Compound; Symmetry; Case; Theory; Remark; Volume [Å³ per atom]
tetragonal Mg₂Cd₂CoCu₃; P4/mmm; superlattice, 2/2 stacking; LDA; doubtful; 14.2
ZrNbAl; P4/nmm; -; SG4; -; 19.0
trigonal Zr₂Ta₂SeSTe₆; P3m1; superlattice, 1/1 stacking; rev-vdW-DF2; -; 26.7
orthorhombic NbCoGe; Pnma; -; r²SCAN; -; 13.9
monoclinic Ag₂ScAlO₄; P2/m; superlattice, 3/3 stacking; GGA-PBEsol; -; 12.2
tetragonal Ba₈PbGeP₂; P4/mmm; superlattice, 1/1 stacking; HSEsol; -; 40.4
tetragonal HfIn₃; I4/mmm; -; PET-OMat-S (machine-learned potential); -; 22.9
orthorhombic RbKAuP; Ama2; -; HSE; -; 30.3